one H atom filling a monovacancy 2.1 Å beneath the Cu(111) surface, H sits at the side of the vacancy, whose formation is included / rev-vdW-DF2 (remark: this method missed its lab check on pure metals; metastable, as the impurity lies lower away from the site) / substitution energy (H taken from gaseous ½ H2, Cu returned to solid Cu) 1.19 eV / energy of the impurity at this site relative to the same kind of site 4.1 Å deep (negative means more stable here) -0.10 eV
Al (Fm-3m), Al vacancy at the intrinsic stacking fault on (111) / RPBE on rescaled r2SCAN geometries (VASP) (remark: not checked against measurements) / segregation energy at the site closest to the fault plane (negative = bound) -0.015 eV
the reaction CH2CHNH* → CH2CHN* + H* on Al/Ni-terminated NiAl(110) / harmonic transition-state theory on optB88-vdW//rev-vdW-DF2 (remark: the same calculation in rev-vdW-DF2 missed its lab check on barriers) / decadic logarithm of the forward rate coefficient in s⁻¹ at 200 °C 5.1 / decadic logarithm of the forward rate coefficient in s⁻¹ at 300 °C 6.8 / decadic logarithm of the forward rate coefficient in s⁻¹ at 400 °C 8.0 / log10 of the reverse rate constant in s⁻¹ at 300 °C, per site at unit coverages 4.1
gas-phase dissociation SnMe(OH)2⁻ → Sn(OH)2⁻ + CH3 / ωB97M-V//ωB97X-D3(BJ) (remark: not checked against measurements) / dissociation energy (T = 0 K) 2.56 eV